DFT results

Calculations on the vacancy–nitrogen complex ($\mathrm{V_{Si}}$–$\mathrm{N_{C}}$) in beta-carborundum (3C polytype, charge -1, spin 1, about C3v symmetry, nucleus: Si with 4 C at 1.83 to 1.91 Å, 1.83 Å from the atom with the most spin, mean of 6 alike) with DD-PBE0 on HSE06 geometries yield a net spin on the atom (in its Voronoi cell) of 0.011 electrons.

Calculations on the copper–tin complex ($\mathrm{Cu_{i}}$–$\mathrm{Sn_{Hf}}$) in monoclinic hafnium(IV) oxide (charge 0, spin 1/2, about C1 symmetry, nucleus: Cu with 3 O at 1.97 to 2.03 Å, 1 Sn at 2.45 Å and 2 Hf at 2.75 Å, part of the defect, 2.45 Å from the atom with the most spin) with r2SCAN on HSE06 geometries (remark: this charge is never the stable one) yield a net spin on the atom (in its Voronoi cell) of 0.102 electrons.

Calculations on the nitrogen–carbon complex ($\mathrm{N_{Ge}}$–$\mathrm{C_{Ge}}$) in diamond-cubic germanium (Fd-3m) (at the measured lattice, charge -2, spin 1/2, about C1 symmetry, nucleus: Ge with 3 Ge at 2.49 to 2.54 Å, 3.22 Å from the atom with the most spin) with HSE (remark: probably depends on the cell's size) yield a net spin on the atom (in its Voronoi cell) of 0.135 electrons, a net s spin on the atom (in its PAW sphere) of 0.039 electrons, a net p spin on the atom (in its PAW sphere) of 0.049 electrons and a net d spin on the atom (in its PAW sphere) of 0.001 electrons.

Calculations on the nitrogen–nitrogen complex ($\mathrm{N_{O}}$–$\mathrm{N_{O}}$) in bixbyite diindium trioxide (Ia-3) (charge +2, spin 1, about C2 symmetry, nucleus: In with 6 O at 2.12 to 2.23 Å, 4.83 Å from the atom with the most spin, mean of 2 alike) with r2SCAN on HSE06 geometries yield a net spin on the atom (in its Voronoi cell) of 0.001 electrons.

With r2SCAN on HSE06 geometries, we obtain for the phosphorus–hafnium complex ($\mathrm{P_{Si}}$–$\mathrm{Hf_{Si}}$) in β-trisilicon tetranitride (P6$_{3}$/m) (charge 0, spin 1/2, about C1 symmetry, nucleus: Si with 4 N at 1.73 to 1.74 Å, 4.61 Å from the atom with the most spin) (remark: this charge is never the stable one) a net spin on the atom (in its Voronoi cell) of 0.022 electrons.

Calculations on the titanium–carbon complex ($\mathrm{Ti_{Zr}}$–$\mathrm{C_{O}}$) in monoclinic zirconium(IV) oxide (charge +1, spin 1/2, on the O site with 3 Zr at a mean 2.09 Å, about C1 symmetry, nucleus: Zr with 6 O at 2.04 to 2.28 Å and 1 C at 2.39 Å, 2.39 Å from the atom with the most spin) with DD-PBE0 on HSE06 geometries (remark: this charge is never the stable one) yield a net spin on the atom (in its Voronoi cell) of 0.015 electrons.

Calculations on a substitutional copper impurity at the yttrium site ($\mathrm{Cu_{Y}}$) in cubic yttrium sesquioxide (charge -1, spin 1/2, on the Y site with 6 O at a mean 2.28 Å, about C1 symmetry, nucleus: Cu with 4 O at 1.96 to 2.13 Å, part of the defect and with the most spin) with DD-PBE0 on HSE06 geometries yield a net spin on the atom (in its Voronoi cell) of 0.751 electrons.

Calculations on the vacancy–yttrium complex ($\mathrm{V_{O}}$–$\mathrm{Y_{Zr}}$) in ordered Hf$_{0.5}$Zr$_{0.5}$O$_{2}$ (Pc) (polar orthorhombic phase, Hf and Zr in alternate (001) planes, charge 0, spin 1/2, on the O site with 1 Hf and 2 Zr at a mean 2.11 Å, about C1 symmetry, nucleus: Y with 7 O at 2.20 to 3.00 Å, part of the defect, 3.82 Å from the atom with the most spin) with PBEsol on HSE06 geometries yield a net spin on the atom (in its Voronoi cell) of 0.192 electrons.

Calculations on a cobalt interstitial ($\mathrm{Co_{i}}$) in zinc-blende gallium monoarsenide (F-43m) (charge +1, spin 1, about Td symmetry, nucleus: Ga with 4 As at 2.45 to 2.47 Å, 4.71 Å from the atom with the most spin, mean of 12 alike) with HSE yield a net spin on the atom (in its Voronoi cell) of 0.005 electrons, a net s spin on the atom (in its PAW sphere) of 0.001 electrons and a net p spin on the atom (in its PAW sphere) of 0.003 electrons.

With r2SCAN on HSE06 geometries, we obtain for Ga on Si's site next to Se on Si's site in diamond cubic Si (Fd-3m) (charge 0, spin 1/2, about C3v symmetry, nucleus: Ga with 3 Si at 2.38 Å and 1 Se at 2.63 Å, part of the defect, 4.11 Å from the atom with the most spin) (remark: probably depends on the cell's size) a net spin on the atom (in its Voronoi cell) of 0.024 electrons.

Calculations on interstitial Mo in alpha-Al2O3 (R-3c) (charge +1, spin 1/2, about Ci symmetry, nucleus: Al with 6 O at 1.84 to 1.98 Å, 3.69 Å from the atom with the most spin, mean of 2 alike) with HSE yield a net spin on the atom (in its Voronoi cell) of 0.001 electrons.